According to r²SCAN+rVV10, Rb2SnBr6 (space group I4/m) has an effective mass of electrons in the (001) plane of 0.37 m0 and a conduction-band effective mass along c of 0.36 m0.

At the r²SCAN level, CuSc6Se3S2 (space group C2/m) shows an optical dielectric constant (real part, 633 nm) of -1.3 and an ε″(633 nm) of 8.2.

According to r²SCAN+rVV10, Ba2InGaN (space group P2_1/m) has a mean Bader basin volume V_Bader of Ba of 29.7 Å3, a mean Bader basin volume V_Bader of In of 43.4 Å3, a mean Bader basin volume V_Bader of Ga of 24.9 Å3 and a mean Bader basin volume V_Bader of N of 19.0 Å3.

At the r²SCAN level, La2MnAuC (space group P4/mmm) shows a density of states at the Fermi level of 0.63 per eV per atom.

At the r²SCAN+rVV10 level, RbPuBrCl3 (space group C2/m) shows a conduction-band effective mass at 2° from the a axis of 6.5 m0 and an electron effective mass along [010] of 12 m0.

According to r²SCAN+rVV10, C14H20N2O4 (space group C2/c) has a mean Bader basin volume V_Bader of C of 8.6 Å3, a mean Bader basin volume V_Bader of H of 5.6 Å3, a mean Bader basin volume V_Bader of O of 17.0 Å3 and a mean Bader basin volume V_Bader of N of 12.2 Å3.

According to r²SCAN+rVV10, K3TlBi2Se6 (space group C2/m) has a number of electrons in occupied 3p states per K atom of 6.0, an occupied K 3p band center relative to the valence band maximum of -13.31 eV, a number of electrons in occupied 6s states per Tl atom of 1.2, an occupied Tl 6s band center relative to the valence band maximum of -5.64 eV, a number of electrons in occupied 6p states per Tl atom of 1.5 and a number of electrons in occupied 6s states per Bi atom of 2.0.

At the r²SCAN+rVV10 level, Ni4Co2PdSe12 (space group C2/m) shows a mean Bader basin volume V_Bader of Ni of 10.6 Å3, a mean Bader basin volume V_Bader of Co of 10.1 Å3, a mean Bader basin volume V_Bader of Pd of 18.4 Å3 and a mean Bader basin volume V_Bader of Se of 22.8 Å3.

At the r²SCAN+U+rVV10 level, K2CdFeCl6 (space group P-1) shows a number of electrons in occupied 3p states per K atom of 6.0, an occupied K 3p band center relative to the valence band maximum of -12.32 eV, a number of electrons in occupied 4d states per Cd atom of 10, an occupied Cd 4d band center relative to the valence band maximum of -7.62 eV, a number of electrons in occupied 3d states per Fe atom of 6.2 and an occupied Fe 3d band center relative to the valence band maximum of -3.49 eV.

At the r²SCAN shifted to the HSE06 gap level, CsNaAgF6 (space group C2) shows a principal index of refraction at λ = 589 nm with vibration direction 41° from c of 1.68, an index of refraction for b-polarized light (589 nm) of 1.70 and a refractive index for 589 nm light polarised at an angle of 40° to the a-axis of 1.80.

At the r²SCAN+SOC level, SrLaAgTeS2 (space group Cmcm) shows a spin splitting of the valence band of 0.00 meV, a valence-band spin-splitting constant of 0.00 eV Å, a SOC-induced conduction-band spin splitting of 0.00 meV and a coefficient α of the linear-in-k spin splitting in the conduction band of 0.00 eV Å.

At the r²SCAN level, CaCu5 (space group R32) shows a reflectivity for light of wavelength 450 nm of 50 %, a reflectivity for light of wavelength 550 nm of 49 %, a reflectivity for light of wavelength 633 nm of 56 % and a reflectivity for light of wavelength 650 nm of 59 %.

According to r²SCAN, Gd(TeO3)F (space group P2_1/m) has a number of electrons in occupied 5d states per Gd atom of 1.1, an occupied Gd 5d band center relative to the valence band maximum of -3.30 eV, a number of electrons in occupied 4f states per Gd atom of 7.1, an occupied Gd 4f band center relative to the valence band maximum of -2.39 eV, a number of electrons in occupied 5s states per Te atom of 1.3 and an occupied Te 5s band center relative to the valence band maximum of -7.87 eV.

At the r²SCAN+rVV10 level, Ba2HOBr (space group Cmme) shows an average volume per atom of 26 Å^3/atom.

According to r²SCAN+rVV10, RbCuPS4 (space group I4/mcm) has a mean Bader basin volume V_Bader of Rb of 27.4 Å3, a mean Bader basin volume V_Bader of Cu of 16.4 Å3, a mean Bader basin volume V_Bader of P of 10.4 Å3 and a mean Bader basin volume V_Bader of S of 32.2 Å3.

According to r²SCAN, Mg2AgSn (space group P21/m) has a CIELAB lightness L* of 83, a CIELAB a* of 3, a CIELAB b* of -3 and a C*ab of 4.

According to r²SCAN, MnAu6Al (space group I4/mmm) has an average volume per atom of 17 Å^3/atom.

According to r²SCAN, SrRhIrB2 (space group I-4m2) has a Bader partial charge averaged over Sr sites of 1.43 e, a Bader partial charge averaged over Rh sites of -0.40 e, a Bader partial charge averaged over Ir sites of -0.76 e and a Bader partial charge averaged over B sites of -0.13 e.

According to HSE, BaLaNiS3 (space group Cmcm) has a calculated Eg of 1.6 eV.

According to r²SCAN, NbPd9Al2 (space group P4/mmm) has a niobium 4d density of states at the Fermi energy per eV per niobium atom of 0.43, a palladium 4d density of states at the Fermi energy per eV per palladium atom of 0.31 and an aluminum 3p density of states at the Fermi energy per eV per aluminum atom of 0.11.

According to r²SCAN, RbNaZrO3 (space group C2/c) has an electron effective mass along [010] of 0.47 m0, an effective electron mass m*e (∥ [101]) of 0.56 m0 and an electron m* at 3° relative to [10−1] of 0.59 m0.

According to r²SCAN, La6Mg5Zn (space group Cmmm) has a mean Bader basin volume V_Bader of La of 31.7 Å3, a mean Bader basin volume V_Bader of Mg of 29.0 Å3 and a mean Bader basin volume V_Bader of Zn of 31.7 Å3.

According to r²SCAN, CuZn5 (space group P-62m) has a volume-specific absorption cross-section σ_abs/V of a small sphere in H₂O (400–700 nm) of 6.6 μm²/μm³ and a volume-specific absorption cross-section σ_abs/V of a small sphere in H₂O (700–1350 nm) of 5.1 μm²/μm³.

At the r²SCAN+U+rVV10 level, C4H20Cl4CoN2O4 (space group P-1) shows an effective valence band density of states (300 K) of 5.3e+20 per cm³, an energy offset ΔE to the next same-spin valence band of 0.00 eV and a depth of the opposite-spin valence-band top below the VBM of 0.02 eV.